DFT results

Formula & Symmetry & System & Method & Remark & Highest zone-center phonon [cm⁻¹] \\
\hline
Ca3InN & Pm-3m, cubic & - & DFT (r2SCAN) & without LO-TO splitting & 287 \\
In4Al3NP6 & R3m, rhombohedral & on the lattice of Ga4Al3NP6 & DFT (PBEsol) & without LO-TO splitting & 584 \\
AgInTe2O8 & C2/m, monoclinic & - & DFT (PBEsol) & without LO-TO splitting & 791 \\
MgCuP & P6_3mc, hexagonal & - & DFT (PBEsol) & without LO-TO splitting & 323 \\
YZnPO & R-3m, rhombohedral & +4.5% shear strain between [1-100] and [11-20] & PET-MAD-S 1.6+D3(BJ) (machine-learned potential) & without LO-TO splitting & 465 \\
Hf2PdCu & P4/mmm, tetragonal & - & DFT (PBEsol) & without LO-TO splitting & 159 \\
Sc3Zr2TiCo6 & Cmmm & -1.2% biaxial strain in the (001) plane & DFT (PBEsol) & without LO-TO splitting & 291 \\
LuSbI6 & C2, monoclinic & -1% biaxial strain in the (001) plane & r2SCAN+D3(BJ) & without LO-TO splitting & 163 \\